Computed values

Formula	Symmetry	Functional	Reflectance at a wavelength of 450 nm [%]	Reflectance at a wavelength of 550 nm [%]	Reflectance at a wavelength of 633 nm [%]	Reflectance at a wavelength of 650 nm [%]
CaZn2GaSi	I-4m2	r2SCAN	55	57	63	63
AgRh₂Te₄	Fd3̄m, #227	r2SCAN+rVV10	45	47	47	47
NbSnTi	P6₃/mmc, #194	r2SCAN	52	52	55	56
As₂BiSn	R3̄m, #166	r2SCAN+rVV10	87	85	84	83
Co3Ni	P-6m2	r2SCAN	69	68	66	66
Au₂Er	I4/mmm, #139	r2SCAN	39	59	55	54
Al₉LaNi	P6₃/mmc, #194	r2SCAN	68	72	73	73
AlLa₂Sn₂	Immm, #71	r2SCAN	51	53	53	53
HfNbC2	R-3m	r2SCAN	38	29	28	29
InIr₈	I4/mmm, #139	r2SCAN	64	69	70	70
AuLa₂P₄Pd₃	P4̄m2, #115	r2SCAN	46	46	42	42
MgPrPt	P6̄2m, #189	r2SCAN	47	63	59	58